Simulation summary

At the DFT-PBEsol level, the band of the O-H stretch of weakly hydrogen-bonded OH bonded to Si (the higher in wavenumber of 2 such; 2 modes per cell) at the reacting site before the step O-H* + Hf(NEtMe)4 → O-Hf(NEtMe)3* + HNEtMe on α-cristobalite SiO2(101) with 4.9 single silanols per nm² (1.6 nm² cell) shows a mean length of the bonds involved in the stretch of 0.979 Å.

According to rev-vdW-DF2, the band of the symmetric N-H stretch of NH2 bonded to Mo and N (one mode per cell) at the reacting site after the step N2H4 → NHNH2* + H* (N2H4 dissociates at a bond to H) on clean (110) surface of molybdenum (1.1 nm² supercell) (remark: the product may have lower forms) has a mean length of the bonds involved in the stretch of 1.031 Å.